Simulation summary

compound  symmetry  case  theory  remark  result
amorphous Ga2O3  -  O atom (bonded to 3 Ga; 2.71 Å from the defect) at interstitial H (charge +1; as a hydroxyl; nearest metals Ga at 2.5 Å, Ga at 2.6 Å, Ga at 2.6 Å, Ga at 3.2 Å and Ga at 3.3 Å)  LAK on r2SCAN geometries  such values missed their lab check; a learned potential made the glass  electric quadrupole coupling constant C_Q of the O-17 nucleus 5.75 MHz
α-iron  -  Co on a lattice site (Co_Fe)  RPBE  -  local moment of the impurity atom 1.7 Bohr magnetons; difference in total spin moment between the defective and perfect supercells, M(defect) − M(perfect) 0.9 Bohr magnetons
non-crystalline In–Ga–Zn oxide with [In]:[Ga]:[Zn] = 1:1:4  -  H atom (of a hydroxyl; nearest O at 0.998 and 1.59 Å; its O has Zn at 2.07 Å (which has 4 O), In at 2.22 Å (5 O)) at interstitial H (charge +1; as a hydroxyl; nearest metals Zn at 2.5 Å, In at 2.6 Å, Ga at 2.7 Å, In at 2.8 Å and Zn at 2.9 Å)  HSE06 on r2SCAN geometries  such values missed their lab check, which had only other elements; a learned potential made the glass  ²H NMR quadrupolar coupling parameter C_Q 0.193 MHz; η (EFG) 0.09
IGZO  P2/m, monoclinic  Hf–vacancy defect pair (Hf_In–Va_O), ordered cation arrangement, In site coordinated by 6 O (mean bond 2.19 Å), O site coordinated by 1 Ga + 3 In (mean bond 2.15 Å), magnetization 0 μB in the +3 charge state and 1 μB in the +2 charge state  HISS  one charge is never the lowest (negative U); the pair isn't bound at some charges; such values missed their lab check  vertical optical transition energy for electron ionization at q = +2 1.85 eV; photon energy of vertical emission on hole capture at charge +2, if radiative 2.19 eV
monoclinic HfO2  P21/c  interstitial C, charge +4  r2SCAN meta-GGA  such values missed their lab check  initial-state ΔE_B(O 1s), defective minus perfect crystal, for a single atom 2.9 Å from the defect centre (highest signed value of 3 site types there) 0.79 eV; oxygen 1s initial-state core-level shift (CLS) in binding energy with respect to the pristine crystal, for the one atom with the lower value among 2 inequivalent types 3.2 Å from the center of the defect 0.78 eV; initial-state ΔE_B(O 1s) w.r.t. perfect crystal (one atom at r = 3.2 Å from defect center, higher-valued of 2 site types at this r) 0.92 eV; oxygen 1s initial-state core-level shift (CLS) in binding energy with respect to the pristine crystal, for the one atom with the lower value among 2 inequivalent types 3.3 Å from the center of the defect 0.72 eV; initial-state ΔE_B(O 1s) w.r.t. perfect crystal (one atom at r = 3.3 Å from defect center, higher-valued of 2 site types at this r) 0.88 eV; initial-state ΔBE(O 1s) vs. defect-free crystal (single atom at r = 3.6 Å from defect center) 1.03 eV
zinc-blende GaP  F-43m  Si on Ga's site next to interstitial H, in its lowest form at each charge  r2SCAN meta-GGA  the pair may not be bound; not checked against measurements  (2+/0) level relative to the valence band maximum 0.31 eV; rate of change with pressure of E_T − E_V for the (+2/0) level -36 meV/GPa; ∂(E_CBM − ε(+2/0))/∂P 17 meV/GPa
Cu(111) (clean surface)  -  bis(ethylcyclopentadienyl)ruthenium adsorbed on a full inhibitor layer of butylamine (bound by BuNH2 → C4H10N* + ½ H2; 6.1 per nm²), simulation cell cross-section 1.48 nm²  optB88-vdW//r2SCAN+rVV10  not checked against measurements  ΔE_ads for the molecularly adsorbed state (negative = stable) -0.55 eV
monoclinic (P21/c) HfO2 with Mg on 6.25% of the cation sites and compensating vacancies on 3.12% of the O sites  -  stress-free, one quasi-random Hf30Mg2O62 cell  DFT-LDA  not checked against measurements  total energy difference with respect to the polar Pca2_1 polymorph -50.6 meV per formula unit
amorphous In-Ga-Zn oxide (In:Ga:Zn = 3:1:1)  -  O atom (bonded to 3 In and 1 Zn; 3.90 Å from the defect) at interstitial H (charge +1; as a hydroxyl; nearest metals In at 2.6 Å, In at 2.6 Å, In at 3.0 Å, Ga at 3.2 Å and In at 3.8 Å)  r2SCAN meta-GGA  such values missed their lab check; a learned potential made the glass  electric quadrupole coupling constant C_Q of the O-17 nucleus -1.96 MHz; η (EFG) 0.11
amorphous SiBCN with 8% H (modelled as Si28B24N54C8H10)  -  one H2O molecule, at one cell's bottleneck, centred 2.17 Å from the nearest atom of the undisturbed glass, closest contact O to H 2.06 Å  transition-state theory on r2SCAN+rVV10  not checked against measurements; the glass is a bond-switching model; may hold only below about 10^-3 Pa; for the intact gas, which may also react with the glass; what the saddle joins is unconfirmed; the barrier is only a lower bound for its path; uncertain by an order of magnitude or more; a real film may be far more permeable  log10(P in mol/m/s/Pa) for the given cell, dilute-gas regime, 25 °C -21.8
bare Ru(0001)  -  reaction [C2H3O2]* + HfCp(OMe)3 → OMe* + [C2H3O2]Hf(C5H5)(OMe)2* (HfCp(OMe)3 = (cyclopentadienyl)trimethoxohafnium) at a full inhibitor layer of acetic acid (bound by AcOH → C2H3O2* + ½ H2; 7.6 per nm²), less one molecule per cell,, 1.57 nm² cell  r2SCAN+rVV10  not checked against measurements; from a constrained structure, not a true saddle  transition-state energy relative to the separated reactants 0.06 eV; E_a from the adsorbed state 0.94 eV
a-Si3N4 with an areal density of 4.3 per nm² for NH2 and 4.3 per nm² for NH  -  reaction N-H* + Ru(EtCp)2 → N-Ru(EtCp)* + EtCpH (Ru(EtCp)2 = bis(ethylcyclopentadienyl)ruthenium) at a full inhibitor layer of pivalic acid (bound by tBuCOOH + NH2* → C5H9O2* + NH3; 3.4 per nm²), less one molecule per cell,, simulation cell cross-section 1.16 nm²  rev-vdW-DF2//r2SCAN+rVV10  not checked against measurements; a higher saddle may lie on the way; its edge-sharing tetrahedra may be unusually reactive; one patch of a glass that a learned potential made; the slab has a lower form  transition-state energy relative to the separated reactants 3.46 eV; E_a from the adsorbed state 4.20 eV; transition-state destabilization by the inhibitor (positive if raised), inhibited minus uninhibited surface at their respective best sites 1.84 eV